At the ωB97X-D3(BJ) level, the gas-phase silylation Ti(N(CH3)2)2Cl2 + Si2H6 → Ti(N(CH3)2)2(SiH3)Cl + SiH3Cl shows an entropy change from separated reactants to the transition state on the singlet potential energy surface at 298 K and 1 bar of -207.2 J/(mol K) and a change in zero-point energy on going from the free reactants to the singlet transition state of 12.4 kJ mol⁻¹.
At the DFT-HSE06 level, Ag in an interstitial position (Ag_i) in rhombohedral lanthanum aluminum oxide (remark: a lower state may be missing; this method missed its lab check on levels) shows a zero-phonon energy for electron capture at a centre of charge +2 of 3.90 eV, a lattice relaxation energy for electron capture by the +2 charge state of 1.17 eV, a mean phonon energy Eph for capture of an electron by the +2 charge state of 80 meV, a Huang–Rhys factor S (lower bound, electron capture, q = +2) of 14.6, a classical activation energy for non-radiative electron capture by a centre of charge +2 of 1.60 eV and a free-to-bound emission peak (radiative electron capture, initial q = +2) of 2.73 eV.
According to optB88-vdW//rev-vdW-DF2, the reaction Cu(hfac)(vtms)* + H* → Cu(vtms)* + Hhfac* on Al/Cu-terminated θ-CuAl2(101) (Hhfac: hexafluoroacetylacetone (enol), hfac: hexafluoroacetylacetonate, vtms: vinyltrimethylsilane, SiC5H12) (remark: this method puts whole depositions too far uphill) has a reaction energy with each species adsorbed separately of -0.09 eV.
According to DFT-r2SCAN, a •N≡Si2Ga dangling bond with an added F, near the interface of Si3N4 on polar-face Al0.25Ga0.75N (a-Si3N4, 1.1 Å from interface 1 on metal-polar Al0.25Ga0.75N(0001)) (remark: one site in one model; the site was built around H, so may be tight; a lower structure may be missing; a nearby site is lower; a lower state of another sort isn't counted; not checked against measurements) has a binding energy of F relative to a free F atom (positive if bound), charge state 0 before and after binding of 0.76 eV.
According to r²SCAN ΔSCF on r²SCAN+rVV10 geometries, a Si atom (in C3H9Si; bonded to 3 C, and to O of the surface) of reacted SiMe3Cl (split into C3H9Si (on O) and Cl (on Y)) on hydroxyl-terminated bixbyite Y2O3(111) with 3.1 bridging OH groups per square nanometer (adsorbed at a surface density of 0.52 × 10¹⁴ per cm²) (remark: not checked against measurements; other products may be lower) has a Si 2p3/2 binding energy shift relative to Si bonded to 3 C and one Cl in gas-phase SiMe3Cl of -2.27 eV, a ΔBE_initial(Si 2p3/2) vs. Si bonded to 3 C and Cl in gas-phase SiMe3Cl of -1.40 eV and a final-state contribution to the Si 2p3/2 core-level shift vs. Si bonded to 3 C and Cl in gas-phase SiMe3Cl of -0.87 eV.
According to ωB97M-V//ωB97X-D3(BJ), the gas-phase dissociation MgPhCl → MgCl + Ph (remark: not checked against measurements) has a bond cleavage energy at 0 K of 3.17 eV.
According to DFT-r2SCAN, C substituting for F (C_F) in cubic calcium difluoride (remark: the spin is unsure; this charge state isn't settled) has a C local moment for q = +2 (PAW sphere) of 0.48 μ_B, a C local moment for q = +1 (PAW sphere) of 0.91 μ_B, a C local moment for q = -1 (PAW sphere) of 0.79 μ_B and a C local moment for q = -2 (PAW sphere) of 0.37 μ_B.
At the DFT-r2SCAN level, polar orthorhombic (Pca21) HfO2 with Y on 6.25% of the cation sites and compensating vacancies on 1.56% of the O sites (clamped to the polar phase's (111) plane at -3% biaxial strain, in its own lowest orientation, one quasi-random Hf30Y2O63 cell) (remark: not checked against measurements) shows an energy referenced to the polar Pca21 film of -3.5 meV per formula unit.
According to PBEsol on r²SCAN geometries, Pt diffusion via vacancies in titanium silicocarbide (#194) (on the Si sublattice, in a pair with one Si vacancy) (remark: not checked against measurements; activation energies built on it missed their lab check) has a migration barrier within the (001) plane of 0.71 eV and an energy of the highest solute–vacancy exchange transition state above the lowest-energy solute–vacancy pair of 0.12 eV.
At the HSE06-D3(BJ)//r²SCAN+rVV10 level, the reaction Ga* + 3 F* + 3 Zn(C2H5)2(g) → Ga vacancy + Ga(C2H5)3(g) + 3 ZnF(C2H5)(g) at a top Ga atom (originally bonded to 5 F) on amorphous form of GaF3 (1.39 nm² slab cell) (remark: r2SCAN+rVV10 missed its lab check on which materials etch; one site of one small amorphous model) shows a net reaction energy per atom removed of 2.02 eV.
At the RPBE//rev-vdW-DF2 level, the fragmentation of surface-bound Si3H8 into surface-bound SiH3SiH2 and SiH3 on silicon-terminated Mo3Si(110) with 8.9 predeposited silicon atoms per square nanometer (slab cell with a surface area of 1.35 nm²) (remark: the reactant is unbound in this method, so this means little) shows an activation energy from the adsorbed reactant of 0.92 eV.
At the r²SCAN on HSE06 geometries level, a C–Sc defect pair (C_O–Sc_Hf) in o-hafnium dioxide (#29) (defect charge 0, S = 1/2, O position (3 × Hf, d_avg = 2.10 Å), ~C1 point symmetry) (remark: this charge is never the stable one; the electron may be partly the host's own) shows an integrated spin density summed over all C sites of 0.61 electrons, an integrated spin density summed over all Hf sites of 0.13 electrons, an integrated spin density summed over all O sites of 0.24 electrons and an integrated spin density summed over all Sc sites of 0.01 electrons.
At the rev-vdW-DF2 level, the P adatom on Ru(10-11) (most favorable site, 1.5 P atoms nm⁻²) shows a lowest of the three vibrational frequencies of P (host atoms fixed) of 250 cm-1, a wavenumber ν̃ of the second highest of three localised phosphorus vibrations in a static lattice of 264 cm-1 and a frequency ν of the stiffest of the three localized P modes with the host held fixed of 290 cm-1.
At the RPBE on r²SCAN geometries level, Nb substituting for Ni (Nb_Ni) in dinickel silicide (#62) (most stable of the symmetry-inequivalent sites) (remark: not checked against measurements) shows a heat of solution of niobium (references: bulk Nb and bulk Ni) of 0.77 eV.
According to DFT-PBEsol, the band of the Si-O stretch of OH bonded to Si (mixed with the motion of the slab's own bonds; the lower in wavenumber of 2 such; 2 modes per cell) at the reacting site after the step O-H* + SiMe3(OMe) → O-SiMe2(OMe)* + CH4 on α-cristobalite SiO2(101) surface with 4.9 single silanol groups per nm² (1.6 nm² per periodic cell) (remark: the product may have lower forms) has a ⟨d⟩ of the stretching bonds of 1.631 angstrom.
According to HSE06-D3(BJ)//r²SCAN+rVV10, the reaction OH* + CF3COOH → O2CCF3* + H2O (surface group's replacement) on hydroxylated monoclinic ZrO2(-111) with 4.5 bridging OH/nm² (in-plane supercell area 1.33 nm²) (remark: not checked against measurements; a barrierless path may exist; a higher saddle may lie on the way; a lower path may exist; the product isn't quite the equation's; the saddle covers only a later part of the step; the saddle covers only part of the step) has a reverse barrier from the adsorbed products of 0.31 eV.